DFT results

PET-OMat-S (machine-learned potential) predicts that MnFe2Co3P3 (space group Amm2) has a formation enthalpy of -0.57 eV atom⁻¹. WC gives Zr2ScRu3P3 (space group Amm2) (remark: doubtful: it includes the strain energy of another functional's geometry) a formation enthalpy of -1.20 eV atom⁻¹. PBE+D3(BJ) predicts that Zn2GaAl3O8 (space group R-3m) has a formation enthalpy of -2.49 eV atom⁻¹. BLYP gives Mg2Ga3AlO8 (space group R-3m) (remark: doubtful: it includes the strain energy of another functional's geometry) a formation enthalpy of -2.47 eV atom⁻¹. LAK predicts that Cs3SbAsI9 (space group P3m1) (remark: doubtful: it includes the strain energy of another functional's geometry) has a formation enthalpy of -1.14 eV atom⁻¹. LDA gives SrPbNb2O6 (space group Fm-3m) (remark: doubtful: it includes the strain energy of another functional's geometry) a formation enthalpy of -2.77 eV atom⁻¹. LDA gives Cs2LiGaF6 (space group P-3m1) a formation enthalpy of -3.03 eV atom⁻¹. PBEsol gives a sheet of SnGeSe4 a formation enthalpy of -0.21 eV atom⁻¹. r2SCAN+rVV10 predicts that germanium difluoride (space group P41212) has a formation enthalpy of -2.20 eV atom⁻¹. In the lab, GeF2 (P212121) shows a formation enthalpy of -157.35 kcal/mol (298 K). MACE-MPA-0 (machine-learned potential) gives GaIn3O6 (space group Cm) a formation enthalpy of -1.75 eV atom⁻¹. PBEsol gives scandium aluminate (space group R3m) a formation enthalpy of -3.35 eV atom⁻¹. PET-OMAD-S (machine-learned potential) gives Ga2AlSb3 (space group Imm2) a formation enthalpy of -0.12 eV atom⁻¹.